Within r2SCAN+rVV10, KAgBr3 (R-3c) (remark: has imaginary modes) is found to have a most imaginary phonon frequency of -50 cm-1.
Within HSE06 with spin–orbit coupling, Zn2In2S5 (P6_3mc) is found to have a undoped Seebeck coefficient (a, 600 K) of -288 μV/K and a undoped Seebeck coefficient (a, 900 K) of -171 μV/K.
Within r²SCAN, CuZn2(PO4)2 (P-1) is found to have a vibrational free energy (50 K) of 86 meV/atom, a vibrational free energy (100 K) of 85 meV/atom, a vibrational free energy (200 K) of 77 meV/atom, a vibrational free energy (298 K) of 62 meV/atom, a vibrational free energy (600 K) of -14 meV/atom and a vibrational free energy (1000 K) of -168 meV/atom.
Within r2SCAN+U, Y4CoCr3O12 (P-1) is found to have a mean phonon frequency (Y) of 186 cm-1, a mean phonon frequency (Co) of 316 cm-1, a mean phonon frequency (Cr) of 329 cm-1 and a mean phonon frequency (O) of 448 cm-1.
Within HSE06 with spin–orbit coupling, holes in Mg2TiGeN4 (Pmn21) is found to have a Seebeck coefficient at 900 K (doping 1e+18 per cm³) of 794 μV/K, a Seebeck coefficient at 900 K (doping 1e+19 per cm³) of 595 μV/K, a Seebeck coefficient at 900 K (doping 1e+20 per cm³) of 398 μV/K and a Seebeck coefficient at 900 K (doping 1e+21 per cm³) of 211 μV/K.
D019 Co3Pt (P6_3/mmc) was studied in r²SCAN, where its mean phonon frequency (Co) equals 210 cm-1 and its mean phonon frequency (Pt) equals 127 cm-1.
Within r²SCAN, AgPtAsO6 (P-31c) is found to have a vibrational free energy (50 K) of 70 meV/atom, a vibrational free energy (100 K) of 69 meV/atom, a vibrational free energy (200 K) of 60 meV/atom, a vibrational free energy (298 K) of 45 meV/atom, a vibrational free energy (600 K) of -38 meV/atom and a vibrational free energy (1000 K) of -203 meV/atom.
Na2PdO3 (C2/m) (at 300 K) was studied in r²SCAN, where its cubic forces at classical thermal displacements percent of harmonic equals 16, its four phonon percent of heat carrying phonons scattering equals 15 and its tunnelling percent of conductivity equals 3.
Within r²SCAN, LiGeBO4 (I-4) is found to have a nearest neighbours (B–O) of 1.47 Å, a nearest neighbours (Ge–O) of 1.76 Å and a nearest neighbours (Li–O) of 1.99 Å.
Holes in C6H16O4SSn (P-1) was studied in r2SCAN with spin–orbit coupling (remark: The holes are so heavy that they may hop rather than move in bands, which the calculation assumes), where its Seebeck coefficient at 300 K (doping 1e+18 per cm³) equals 670 μV/K, its Seebeck coefficient at 300 K (doping 1e+19 per cm³) equals 472 μV/K, its Seebeck coefficient at 300 K (doping 1e+20 per cm³) equals 276 μV/K and its Seebeck coefficient at 300 K (doping 1e+21 per cm³) equals 96 μV/K.
AgMn2InSe4 (I-42m) was studied in r2SCAN+rVV10, where its isochoric specific heat at 298 K equals 0.294 J/(g K).
beta-PbTeO3 was studied in r²SCAN, where its electronic permittivity equals 4.94, its ionic permittivity equals 18.9, its refractive index equals 2.22, its birefringence equals 0.042, its reflectance below the gap equals 0.144 and its electronic polarisability equals 11.7 Å³ per formula unit. When PbTeO3 (plumbotellurite, α, orthorhombic) is measured, the refractive index is 2.23 (at 589 nm).
Within r²SCAN, the 3d core orbital of tellurium in chalcopyrite CuGaTe2 (reference: NiTe2, in space group 164) is found to have a binding energy from the valence band top of 573.08 eV, a binding energy shift of 0.46 eV, an initial state part of the shift of -0.36 eV and a screening part of the shift of 0.82 eV.
Holes in AgNO3 (R3c) was studied in r2SCAN with spin–orbit coupling, where its Seebeck coefficient at 600 K (doping 1e+18 per cm³) equals 850 μV/K, its Seebeck coefficient at 600 K (doping 1e+19 per cm³) equals 651 μV/K, its Seebeck coefficient at 600 K (doping 1e+20 per cm³) equals 453 μV/K and its Seebeck coefficient at 600 K (doping 1e+21 per cm³) equals 255 μV/K.
Within r²SCAN, α-Zr5Si4 (300 K) is found to have a median free path (heat carriers) of 85 nm, a median speed (heat carriers) of 3.7 km/s and a median lifetime (heat carriers) of 22 ps.
Within r2SCAN+rVV10, SrAl2Se4 (Cccm) is found to have a rms displacement at 298 K (Sr, a) of 0.135 Å, a rms displacement at 298 K (Sr, b) of 0.110 Å, a rms displacement at 298 K (Sr, c) of 0.108 Å, a rms displacement at 298 K (Al, a) of 0.084 Å, a rms displacement at 298 K (Al, b) of 0.109 Å and a rms displacement at 298 K (Al, c) of 0.110 Å.